Computed values

DFT-r2SCAN gives Sr2La2Cu3O10 in I4/mmm, tetragonal an incompressibility of 158 GPa. DFT-PBEsol gives Sc3SnB5 in P-6m2, hexagonal an incompressibility of 149 GPa. DFT-r2SCAN gives LiLaNi in P-62m an incompressibility of 47 GPa. r²SCAN+U gives La2NiO4 in P4_2/ncm, tetragonal an incompressibility of 137 GPa. DFT-r2SCAN predicts that Sr7Bi2Sn23O32 in P1 has an incompressibility of 32 GPa. DFT-r2SCAN predicts that Mn3Nb7O14 in Cmcm, orthorhombic has an incompressibility of 153 GPa. DFT-PBEsol gives NbMoAs2S4 in P2_1/c, monoclinic an incompressibility of 46 GPa. r²SCAN+U gives FeCrO3 in R32 an incompressibility of 225 GPa. r²SCAN+rVV10 predicts that Li3InSe2Cl2 in P-4m2, tetragonal has an incompressibility of 31 GPa. DFT-r2SCAN predicts that BeCO3 in P4_122, tetragonal has an incompressibility of 80 GPa. DFT-PBEsol predicts that Y3Ge5Br in Pmmn, orthorhombic has an incompressibility of 68 GPa. DFT-r2SCAN predicts that Pd2USe4 in I4_1/a, tetragonal has an incompressibility of 82 GPa.